With DFT-PBEsol, we obtain for a neutral N interstitial in ZrNbN2 (P-6m2) (36-atom cell) a displacement d_max of the most displaced host atom of 0.650 angstrom. Calculations on a neutral F interstitial in Mo3ReS7Te (P3m1) (36-atom cell) with r2SCAN+D3(BJ) yield a displacement d_max of the most displaced host atom of 0.237 angstrom. With DFT-PBEsol, we obtain for a neutral hydrogen interstitial defect (H_i) in Ga6P5As (P3m1) (48-atom supercell) a displacement d_max of the most displaced host atom of 0.596 angstrom. With DFT-PBE, we obtain for a neutral lithium interstitial defect (Li_i) in rock salt SrS (Fm-3m) (32-atom supercell) a displacement d_max of the most displaced host atom of 0.256 angstrom. Calculations on a neutral lithium interstitial defect (Li_i) in Ge2Si (Imma) (30-atom supercell) with DFT-PBEsol yield a displacement d_max of the most displaced host atom of 0.096 angstrom. With DFT-PBEsol, we obtain for a neutral hydrogen interstitial defect (H_i) in C (Fd-3m) (54-atom supercell) a displacement d_max of the most displaced host atom of 0.356 angstrom. Calculations on a neutral hydrogen interstitial defect (H_i) in RbZn4As3 (P4/mmm) (32-atom supercell) with DFT-PBEsol yield a displacement d_max of the most displaced host atom of 0.742 angstrom. With DFT-PBEsol, we obtain for a neutral O interstitial in anatase TiO2 (I41/amd) (30-atom cell) a displacement d_max of the most displaced host atom of 0.697 angstrom. With DFT-PBEsol, we obtain for neutral interstitial hafnium (Hf_i) in HfZrO4 (P-4m2) (24-atom supercell) a displacement d_max of the most displaced host atom of 2.427 angstrom. Calculations on neutral interstitial oxygen (O_i) in KLiTi4O8 (F-43m) (28-atom supercell) with DFT-PBE yield a displacement d_max of the most displaced host atom of 1.319 angstrom. With DFT-r2SCAN, we obtain for neutral interstitial oxygen (O_i) in LiNO3 (R-3c) (30-atom supercell) a displacement d_max of the most displaced host atom of 0.390 angstrom. Calculations on neutral interstitial carbon (C_i) in VSiC2 (P3m1) (32-atom supercell) with DFT-PBEsol yield a displacement d_max of the most displaced host atom of 0.428 angstrom.